Calculated properties

free-standing (101) slab of tetragonal (P42/nmc) ZrO₂ with 6 cation layers, indexed on a 3.6 × 3.6 × 5.2 Å cell, with 2 H2O taken up on each face, doped with 1 Si for Zr per 45 Å² cell, dopants in the second cation layer
functional: r2SCAN+rVV10
remark: not checked against measurements
effective coordination number averaged over Si sites: 4.0
average nearest-neighbor bond length of Si: 1.678 Å
average atoms-in-molecules (AIM) charge on silicon: 3.20 e
mean per-bond change in bond vector at large distances from the dopants: 0.04 Å

free-standing (001) slab of monoclinic (P21/c) Hf₀.₅Zr₀.₅O₂ with 6 cation layers, Hf and Zr in alternate planes, 2×1 cell, bare, doped with 1 Si for Hf per 53 Å² cell, dopants in the outermost cation layer at the face with the lower vacuum level before doping
functional: r2SCAN+rVV10
remark: not checked against measurements; includes a lasting rearrangement of the host
effective coordination number averaged over Si sites: 3.9
average nearest-neighbor bond length of Si: 1.646 Å
average atoms-in-molecules (AIM) charge on silicon: 3.19 e
mean per-bond change in bond vector at large distances from the dopants: 0.02 Å